Computed values

Calculations on orthorhombic BaPbRu2O6 (Imm2) with MACE-MPA-0 (machine-learned potential) yield a min. optical phonon freq. at Γ (imag. as negative) of 18.38 cm⁻¹. With PBE+D3(BJ), we obtain for MgSn3O4 (Cm) (+2.4% uniaxial strain along [001]) a min. optical phonon freq. at Γ (imag. as negative) of 23.19 cm⁻¹. Calculations on cubic Li7AgO4 (P-43m) with GGA-PBE yield a min. optical phonon freq. at Γ (imag. as negative) of -73.09 cm⁻¹, an average electronic part of the relative permittivity of 3.591, an orientationally averaged refractive index in the long-wavelength limit of 1.895 and a double refraction (ne − no) of 0.000. With PET-OMAD-S (machine-learned potential), we obtain for trigonal MoNb2CN2 (P3m1) a min. optical phonon freq. at Γ (imag. as negative) of 83.65 cm⁻¹. Calculations on fluorite-type CoSi2 (-2% [111] uniaxial strain) with GGA-PBEsol yield a min. optical phonon freq. at Γ (imag. as negative) of 343.5 cm⁻¹. Calculations on Heusler LiAg2In with r2SCAN meta-GGA yield a min. optical phonon freq. at Γ (imag. as negative) of 87.10 cm⁻¹. With GGA-PBE, we obtain for hcp Zr a min. optical phonon freq. at Γ (imag. as negative) of 75.40 cm⁻¹. With GGA-PBE, we obtain for wurtzite CuCl ((0001) in-plane biaxial strain of +0.5%) a min. optical phonon freq. at Γ (imag. as negative) of 34.71 cm⁻¹. Calculations on tetragonal Fe2CoPd2 (I4mm) with PET-OMat-S (machine-learned potential) yield a min. optical phonon freq. at Γ (imag. as negative) of 101.8 cm⁻¹. With MACE-MPA-0 (machine-learned potential), we obtain for tetragonal Cu2ZnHfSe4 (I-4) a min. optical phonon freq. at Γ (imag. as negative) of 44.43 cm⁻¹. Calculations on cubic Ti3NiSi8 (Pm-3m) with PET-OMat-S (machine-learned potential) yield a min. optical phonon freq. at Γ (imag. as negative) of -110.1 cm⁻¹. With DFT-LDA, we obtain for epsilon-FeSi (P213) a min. optical phonon freq. at Γ (imag. as negative) of 219.2 cm⁻¹. With PET-OMat-S (machine-learned potential), we obtain for an ultrathin sheet of SnI2 (keeping the PbI2 lattice) a min. optical phonon freq. at Γ (imag. as negative) of 48.31 cm⁻¹. Calculations on trigonal PdTe2 (P-3m1) ((0001) in-plane biaxial strain of +1.2%) with GGA-PBE yield a min. optical phonon freq. at Γ (imag. as negative) of 73.46 cm⁻¹. Calculations on orthorhombic Pb3CdSeTe3 (Pmmm) (ε = -3.6% along [010], all other strain components zero) with GGA-PBEsol yield a min. optical phonon freq. at Γ (imag. as negative) of 18.32 cm⁻¹. With GGA-PBEsol, we obtain for orthorhombic Pb2SnS3 (Immm) a min. optical phonon freq. at Γ (imag. as negative) of -55.06 cm⁻¹. With Stillinger-Weber (force field), we obtain for trigonal ordered Cd0.5Hg0.5S0.5Se0.5 (P3m1) a min. optical phonon freq. at Γ (imag. as negative) of 64.86 cm⁻¹. Calculations on an ultrathin sheet of GaS (in-plane εxx = εyy = +1.2%) with GGA-PBE yield a min. optical phonon freq. at Γ (imag. as negative) of 67.77 cm⁻¹. With MACE-MPA-0 (machine-learned potential), we obtain for orthorhombic Cu2ZnTiS4 (Pmn2_1) a min. optical phonon freq. at Γ (imag. as negative) of 56.16 cm⁻¹. Calculations on tetragonal ordered Ge0.25Si0.75 (P-4m2) ((100) in-plane biaxial strain of +2.4%) with r2SCAN meta-GGA yield a min. optical phonon freq. at Γ (imag. as negative) of 138.8 cm⁻¹. Calculations on trigonal WMo2 (P-3m1) ((0001) in-plane biaxial strain of +1%) with EAM (force field) yield a min. optical phonon freq. at Γ (imag. as negative) of 155.0 cm⁻¹. With optB88-vdW, we obtain for TiHf2O6 (C222) a min. optical phonon freq. at Γ (imag. as negative) of -46.43 cm⁻¹. With GGA-PBE, we obtain for NaNdS2 (R-3m) (+0.5% biaxial strain in the (0001) plane) a min. optical phonon freq. at Γ (imag. as negative) of 107.7 cm⁻¹. With GGA-PBEsol, we obtain for trigonal CdHg2SeTe2 (P3m1) a min. optical phonon freq. at Γ (imag. as negative) of 20.69 cm⁻¹.